Calculated properties

Compound & Symmetry & Case & Theory & Remark & Strain normal to the (001) plane [%] \\
\hline
Pb2ZrTiO6 & P4mm & -2% biaxial strain in the (001) plane & PBEsol & - & 4.477 \\
γ-N3Nb4 & I4/mmm & +3% biaxial strain in the (001) plane & PBEsol & - & -1.293 \\
NbO4W & I-4m2 & +2.4% biaxial strain in the (001) plane & r2SCAN & - & -0.583 \\
HfO8Zr3 & P-4m2 & +0.75% biaxial strain in the (001) plane & PBE & - & -0.296 \\
Sr3Ti2HfO9 & P4/mmm & +0.75% biaxial strain in the (001) plane & PBE & - & -0.390 \\
HfZrO4 & P-4m2 & -1.6% biaxial strain in the (001) plane & PBE & - & 0.751 \\
Cu3Ni3Sn2 & Pmm2 & -0.5% biaxial strain in the (001) plane & PBE & doubtful & 0.653 \\
ThPt2Ge2 & P4/nmm & +1% biaxial strain in the (001) plane & r2SCAN & - & -1.222 \\
stannite CdCu2GeSe4 & I-42m & -1.2% biaxial strain in the (001) plane & r2SCAN & - & 1.608 \\
InN4Sc2Y & I-4m2 & +1.5% biaxial strain in the (001) plane & r2SCAN & - & -0.983 \\
In5Ga3N8 & P-4 & -0.5% biaxial strain in the (001) plane & PBE & - & 0.605 \\
Ge9Si & I-4m2 & -1.2% biaxial strain in the (001) plane & r2SCAN & - & 0.807 \\